First-principles data

Task: estimate the PBEsol ΔSCF on r2SCAN+rVV10 geometries result for a surface Zn atom (bonded to 3 O, and to O of the adsorbate; 1.3 Å below the adsorbate-free surface's top heavy atom; one of 2 alike) beside the adsorbed product of the step OH* + tBuOH → OtBu* + H2O on hydroxylated wurtzite ZnO(0001), with 5.6 bridging OH per nm² (coverage 0.92 per nm²) (remark: the slab has an unscreened polarization field; the slab's own field lowers the top's lines by roughly 0.2 eV against the substrate's; the product may have lower forms).
Answer: ΔE_B(Zn 2p3/2) relative to the substrate line 0.18 eV

Task: estimate the r2SCAN ΔSCF on r2SCAN+rVV10 geometries result for a surface Zn atom (bonded to 4 O; 2.5 Å below the adsorbate-free surface's top heavy atom; one of 2 alike) beside the adsorbed product of the step O-InCl2* + H2O → O-InCl(OH)* + HCl (earlier: InCl3 monomer binds at O-H and loses Cl as HCl) on a-InGaZnO4 (6.9 OH/nm²) (surface coverage 0.86 nm⁻²) (remark: its lab check passed, but had no case like this; one small patch, and a learned potential made the glass; the surface is metastable, as it has a lower form; the product may have lower forms).
Answer: ΔE_B(Zn 2p3/2) relative to the substrate line -0.16 eV, Zn 2p3/2 BE shift from the substrate line (initial-state part only) -0.33 eV and final-state contribution to the Zn 2p3/2 core-level shift relative to the substrate peak 0.17 eV